DFT results

Crystal & Space group & Theory & Remark & Formation enthalpy [eV atom⁻¹] & experimental value \\
\hline
In4TeS3 & Pm & PET-MAD-S 1.6 (machine-learned potential) & - & -0.6 & - \\
Sr$_2$YSbO$_6$ & C2/m & r2SCAN meta-GGA & - & -2.9 & - \\
ordered Ta$_{0.5}$Nb$_{0.5}$SiC$_2$ & P3m1 & PET-OMat-S (machine-learned potential) & - & 0.1 & - \\
NiPt3Co4 & C222 & HSE06 hybrid DFT & doubtful: the cell isn't fully relaxed & -0.3 & - \\
Y$_3$ZnAl$_3$Si$_2$ (yttrium zinc aluminum silicide) & P$\bar{6}$2m & PET-OMat-S (machine-learned potential) & - & -0.6 & - \\
intermetallic Nb$_5$Mo & Cmmm & RPA@r2SCAN & - & 0.0 & - \\
Be$_2$Ge$_2$P$_3$Bi & C2 & r2SCAN meta-GGA & - & -0.1 & - \\
Bi$_2$S$_2$Se & Immm & optB86b-vdW & doubtful: it includes the strain energy of another functional's geometry & -0.4 & - \\
K$_2$AlF$_6$ (potassium aluminum fluoride) & P$\bar{3}$m1 & HSE06 hybrid DFT & - & -2.8 & - \\
BaAg$_2$HfSe$_3$S & P1 & rev-vdW-DF2 & - & -1.1 & - \\
IrRuSi2 & Pmn21 & SCAN & doubtful: it includes the strain energy of another functional's geometry & -0.7 & - \\
ordered CsZnAs$_{0.25}$P$_{0.75}$ & Imm2 & DFT (PBEsol) & - & -0.4 & - \\
intermetallic PtRhAl$_2$ & Fm$\bar{3}$m & MS2 & doubtful: it includes the strain energy of another functional's geometry & -1.0 & - \\
NaLuS$_2$ (sodium lutetium sulfide) & R$\bar{3}$m & HSE06 hybrid DFT & doubtful: it includes the strain energy of another functional's geometry & -2.0 & - \\
BaLaTe$_2$ (barium lanthanum telluride) & R$\bar{3}$m & DFT (PBEsol) & - & -1.7 & - \\
TiVRu2N2 & Imm2 & PET-OMAD-S (machine-learned potential) & - & -0.6 & - \\
W2IrCo & P4/mmm & PET-OMat-S (machine-learned potential) & - & -0.1 & - \\
TiSn3S5Se3 & P3m1 & rVV10 & - & -0.6 & - \\
intermetallic RhNiCu$_2$ & Fm$\bar{3}$m & PET-OMat-S (machine-learned potential) & - & 0.1 & - \\
Ca$_3$CdF$_8$ (calcium cadmium fluoride) & Pm$\bar{3}$m & DFT-LDA & - & -3.8 & - \\
ordered LuGaPSb$_{0.5}$As$_{0.5}$ & P2 & r2SCAN meta-GGA & - & -0.6 & - \\
Pb$_2$Si (lead silicide) & I$\bar{4}$m2 & DFT (PBEsol) & - & 0.4 & - \\
intermetallic BaSr$_2$Cu & P4mm & r2SCAN meta-GGA & - & 0.1 & - \\
Cd5Hg2S6Se & Imm2 & PET-OMat-S (machine-learned potential) & - & -0.5 & - \\
intermetallic La$_2$Ni$_2$Al & Immm & r2SCAN+rVV10 & doubtful: it includes the strain energy of another functional's geometry & -0.4 & - \\
AlAs (aluminum arsenide) & - & RPA@r2SCAN & - & -0.7 & formation enthalpy = -120 kJ/mol, or -0.6 eV/atom \\
BaRh$_3$B$_2$ (barium rhodium boride) & P6/mmm & DFT (PBEsol) & - & -0.5 & - \\
Y$_2$Rh$_4$GaB$_3$C$_2$ & Amm2 & PET-MAD-S 1.6 (machine-learned potential) & - & -0.5 & - \\
intermetallic Y$_3$Ir$_2$CuAl$_3$ & P$\bar{6}$2m & HSE06 hybrid DFT & doubtful: it includes the strain energy of another functional's geometry & -0.8 & - \\
intermetallic HfTaNbAu & I4/mmm & DFT-LDA & doubtful: it includes the strain energy of another functional's geometry & -0.2 & - \\
SnP (tin phosphide) & C2/m & rVV10 & - & 0.0 & - \\
CaTaNO2 & P4mm & SevenNet-0+D3(BJ) (machine-learned potential) & doubtful: it relaxed to a cell whose proportions differ from the given one's by over 8% & -2.4 & - \\